With HSE06 ΔSCF on r2SCAN+rVV10 geometries, we obtain for α-cristobalite SiO2 (101) with a trimethylsiloxy grafting density of 2.4 nm⁻² and a surface OH density of 2.4 nm⁻² (remark: its lab check passed, but had no case like this; one of several forms of this termination) a bulk-like Si 2p3/2 binding energy at about 7 Å depth (vacuum-level reference, calibrated using one measured line) of 107.87 eV and a bulk-like O 1s binding energy at about 7 Å depth (vacuum-level reference, calibrated using one measured line) of 537.23 eV.
Calculations on an interstitial Te atom located within the sheet of suspended monolayer GaTe with HSE06 hybrid DFT (remark: the same atoms are lower as another defect; not checked against measurements) yield a binding energy of the free neutral atom to the sheet (positive if bound) of 0.86 eV.
With HSE06 hybrid DFT, we obtain for interstitial Li in hexagonal La2O3 (space group P-3m1) a d_min(Li–O), q = 0 of 2.28 angstrom.
With PBEsol on r2SCAN+rVV10 geometries, we obtain for a shorted MFM stack of VN(110)/o-Hf0.5Zr0.5O2(001) (Pca21)/VN(110) (8 cation planes thick, ordered alloy, rock-salt VN strained to fit the film, single domain, polarization counted from cubic fluorite) (remark: the same calculation in HSE06 missed its lab check; the electrode is strained by up to 6.4%; an electrode reconstructed; an interface reacted) an EC − EF at the interface that the polarisation points away from of 1.69 eV, an electron SBH at the interface on the head side of the polarization vector of 1.41 eV, a hole Schottky barrier height with polarization pointing away from the interface of 2.36 eV and a hole barrier height for polarization directed toward the interface of 2.64 eV.